PBEsol run on Sn₂GeTe₂Se₂ in C2/m, No. 12 finished: density = 6.285 g/cm³, mean distance to the nearest neighbour = 2.838 Å, lattice constant a = 14.68 Å, lattice constant b = 4.031 Å, lattice constant c = 7.008 Å, β of the conventional cell = 112.9 °
PBEsol run on Ga₂AlMn₆B₆ in C2/m, No. 12 finished: density = 6.897 g/cm³, mean distance to the nearest neighbour = 1.997 Å, lattice constant a = 6.317 Å, lattice constant b = 11.13 Å, lattice constant c = 4.022 Å, β of the conventional cell = 107.2 °
HSE06 run on InAlGa2P3As in Pm finished: density = 4.194 g/cm³, mean distance to the nearest neighbour = 2.394 Å, lattice constant a = 6.534 Å, lattice constant b = 3.963 Å, lattice constant c = 6.866 Å, β of the conventional cell = 90.02 °
r²SCAN run on Rh14SiGe in Fmm2 finished: density = 11.67 g/cm³, mean distance to the nearest neighbour = 2.653 Å, lattice constant a = 8.715 Å, lattice constant b = 10.81 Å, lattice constant c = 9.311 Å, mean distance from Ge to its 12 nearest neighbours = 2.705 Å
r²SCAN run on ordered Ti₃Mo₁.₅W₀.₅Rh in I4mm, No. 107 finished: density = 8.659 g/cm³, mean distance to the nearest neighbour = 2.707 Å, lattice constant a = 4.419 Å, lattice constant c = 18.95 Å, mean distance from Mo to its 8 nearest neighbours = 2.716 Å, mean distance from W to its 8 nearest neighbours = 2.722 Å
HSE06 run on ordered BaPbHf₁.₅Zr₀.₅O₆ in P4̄m2, No. 115 finished: density = 8.707 g/cm³, mean distance to the nearest neighbour = 2.249 Å, lattice constant a = 5.880 Å, lattice constant c = 8.316 Å, mean distance from Hf to its 6 nearest neighbours = 2.077 Å, mean distance from Zr to its 6 nearest neighbours = 2.084 Å
r²SCAN run on BiZr₄Y₄Sb₃ in Amm2, No. 38 finished: density = 6.974 g/cm³, mean distance to the nearest neighbour = 3.076 Å, lattice constant a = 6.069 Å, lattice constant b = 6.069 Å, lattice constant c = 16.74 Å, mean distance from Sb to its 9 nearest neighbours = 3.110 Å
HSE06 run on ordered CuCNTe₀.₂₅Se₀.₂₅S₀.₅ in Cm, No. 8 finished: density = 3.249 g/cm³, mean distance to the nearest neighbour = 1.511 Å, lattice constant a = 12.09 Å, lattice constant b = 8.154 Å, lattice constant c = 7.322 Å, β of the conventional cell = 117.1 °